Computed values

[TASK on r²SCAN geometries] InAlP2 (P-4m2) with C on 6.25% of the In sites (6.8×10²⁰ cm⁻³), ordered alloy, periodic array of neutral dopants, at the undoped r2SCAN lattice, site symmetry m, no spin-orbit coupling (remark: not checked against measurements; another form is close in energy, and other methods may prefer it): majority-spin energy shift due to doping of the lowest-lying state of the split conduction band bottom = 0.034 eV, spectral weight carried by the lowest component of the split majority-spin conduction band edge = 48 %, ΔE on doping (2nd-lowest sublevel of the split CB edge, majority spin) = 0.133 eV, SW of the second-lowest conduction-band-edge sublevel, majority spin = 28 %, shift on doping of the third-lowest level of the split conduction band edge (majority spin) = 0.441 eV, SW of the third-lowest conduction-band-edge sublevel, majority spin = 9 %